First-principles data

- clean 2×1-reconstructed diamond(001), neutral As atom on C's site, cell cross-section 1.01 nm² parallel to the surface: r2SCAN+rVV10 (remark: this method missed its lab check; a carrier lies partly on the slab's underside; its electronic state is in doubt; the reference's carrier lies at the surface, so it depends on that one's depth) E_seg(9→2), negative = favourable -4.35 eV, E(layer 3, between dimer rows) − E(layer 9) -3.36 eV, segregation energy from layer 9 to layer 4 (between dimer rows), negative if favorable -2.33 eV, energy change on moving the atom from the ninth to the fourth layer, beneath a dimer row 0.22 eV, ΔE(9→6), negative when favorable -0.45 eV
- clean Si(001)-2×1, calculated in a cell of four dimers, neutral C atom on Si's site, calculated in a cell of 1.18 square nanometers: HSE06-D3(BJ)//r2SCAN+rVV10 (remark: r2SCAN+rVV10 missed its lab check) E_seg (9th → 2nd atomic layer), negative when favorable -0.12 eV